Calculated properties

Task: estimate the rev-vdW-DF2 result for the As3Se2 (01-15) surface in No. 166.
Answer: surface energy σ 0.28 J m⁻²

Q: What does r2SCAN+rVV10 give for the (110) surface of AgMgGaTe3 in I-42d?
A: The surface energy σ is 0.41 J m⁻².

Task: estimate the r²SCAN result for the (101) surface of FeB2 in Pnma (no spin).
Answer: surface energy σ 2.90 J m⁻²

Task: estimate the r²SCAN result for the FePt2Cu (110) surface in No. 139.
Answer: surface energy σ 2.28 J m⁻²

Task: estimate the r²SCAN result for the Ag8Zn3Sc4VF28 (1-10) surface in No. 2.
Answer: surface energy σ 0.44 J m⁻²

Task: estimate the r2SCAN+U+rVV10 result for the orthorhombic Ni3(AsO4)2 (110) surface.
Answer: surface energy σ 1.46 J m⁻²

Task: estimate the r²SCAN result for the Ba6Y2Ga4O15 (100) surface in No. 13 (remark: perhaps lowered by a distortion).
Answer: surface energy σ 0.98 J m⁻²

Q: What does r2SCAN+rVV10 give for the (010) surface of Sc8As4Se3 in C2/m?
A: The surface energy σ is 0.83 J m⁻².

Task: estimate the r²SCAN result for the La3Lu2Ga3O12 (211) surface in No. 230 (remark: may be polar).
Answer: surface energy σ 1.56 J m⁻²

Task: estimate the r²SCAN result for the Zr4ReO3(PO4)(P2O7)3 (100) surface in No. 1.
Answer: surface energy σ 0.82 J m⁻²

Q: What does r²SCAN give for the (120) surface of TaNb4Sb4 in I4/m?
A: The surface energy σ is 0.95 J m⁻².

Q: What does r2SCAN+rVV10 give for the OsSi2 (211) surface in No. 64?
A: The surface energy σ is 2.38 J m⁻².

Q: What does r2SCAN+rVV10 give for the K2AgVSe4 (011) surface in No. 70?
A: The surface energy σ is 0.24 J m⁻².

Task: estimate the r²SCAN result for the (314) surface of Ca4Hg3Sb in I4/mmm.
Answer: surface energy σ 0.70 J m⁻²

Task: estimate the r²SCAN result for the Ta4VGe3 (111) surface in No. 140.
Answer: surface energy σ 2.17 J m⁻²

Task: estimate the r2SCAN+rVV10 result for the Hf2Sb3Te (011) surface in No. 58.
Answer: surface energy σ 0.82 J m⁻²

Q: What does r²SCAN give for the (001) surface of D022 HfAl3 in I4/mmm?
A: The surface energy σ is 1.94 J m⁻².

Task: estimate the r²SCAN result for the BaCa7F16 (331) surface in No. 225.
Answer: surface energy σ 0.57 J m⁻²

Task: estimate the r²SCAN result for the (0001) surface of Au2Cd3 in R-3m (remark: perhaps lowered by a distortion).
Answer: surface energy σ 0.67 J m⁻²

Q: What does r²SCAN give for the ThRu2Ge2 (001) surface in No. 139?
A: The surface energy σ is 1.35 J m⁻².

Q: What does r²SCAN give for the Sr3PbI8 (211) surface in No. 2?
A: The surface energy σ is 0.15 J m⁻².

Task: estimate the r2SCAN+rVV10 result for the HfTe4 (001) surface in No. 11.
Answer: surface energy σ 0.14 J m⁻²

Task: estimate the r2SCAN+rVV10 result for the Nb6Pd7Al16 (331) surface in No. 225.
Answer: surface energy σ 1.85 J m⁻²

Q: What does r2SCAN+rVV10 give for the Y3ZrO (100) surface in No. 221?
A: The surface energy σ is 1.27 J m⁻².

Task: estimate the r²SCAN result for the NiPdSi2 (101) surface in No. 31 (no spin).
Answer: surface energy σ 1.39 J m⁻²

Task: estimate the r²SCAN result for the (11-26) surface of Sm2FeIr3 in R-3m.
Answer: surface energy σ 1.95 J m⁻²

Task: estimate the r²SCAN result for the ZnAl2SiN4 (101) surface in No. 121.
Answer: surface energy σ 2.97 J m⁻²

Q: What does r2SCAN+D4 give for the As4SeS2 (11-26) surface in No. 166 (remark: perhaps lowered by a distortion)?
A: The surface energy σ is 0.45 J m⁻².

Q: What does r2SCAN+D4 give for the AsTeSe4 (110) surface in No. 12?
A: The surface energy σ is 0.20 J m⁻².

Q: What does r²SCAN give for the InGaO2 (011) surface in No. 46?
A: The surface energy σ is 0.62 J m⁻².

Task: estimate the r²SCAN result for the (010) surface of Ti3CuN in Cmcm.
Answer: surface energy σ 2.14 J m⁻²

Q: What does r²SCAN give for the Ga8BiAs7 (110) surface in No. 216?
A: The surface energy σ is 0.61 J m⁻².